surface reaction Al(C2H5)2* + CuCl* → Al(C2H5)2Cl* + Cu* on an Al/Cu-terminated η2-CuAl(001) slab in the b < c < a axis setting by r2SCAN+rVV10//rev-vdW-DF2 (remark: the same calculation in rev-vdW-DF2 missed its lab check; the path's real top is probably higher; only an estimate, as no saddle converged) -> ETS − EIS, with the reactants adsorbed separately as the initial state 0.72 eV
splitting of an adsorbed H2 molecule into 2 H adatoms on I-precovered Mo(321), I coverage 6.3 nm⁻², 1.11 nm² cell by rev-vdW-DF2 (remark: this method missed its lab check on clean surfaces' barriers; getting through the layer probably has a higher barrier; the saddle is mainly another motion than the bond's breaking) -> reverse activation energy relative to the separately adsorbed products 1.20 eV, Ea,app (from the gas-phase reactant) 0.00 eV
the reaction IrCp(CO)2* → IrCp(CO)* + CO* on Ir(111) precovered with 5.0 O per nm², 1.61 nm² cell by harmonic transition-state theory on optB88-vdW//rev-vdW-DF2 (remark: the same calculation in rev-vdW-DF2 missed its lab check on clean surfaces' barriers; may be too fast, as any rise to the separated fragments isn't counted) -> log10(reaction probability per collision from the gas) at 300 °C, site blocking by the layer ignored 0.0
Bi at the Mo(110)/Ru(0001) coincidence interface, one solute atom per 1.05 nm², matched at 15:16 surface cells, rotated by 24.7°, Ru strained by 3% and 0.9% by r2SCAN (remark: not checked against measurements; an idealized interface, with no sites tried inside the Ru) -> impurity segregation energy from substitutional solution in bulk molybdenum, energetically most favourable site (negative if bound) -0.84 eV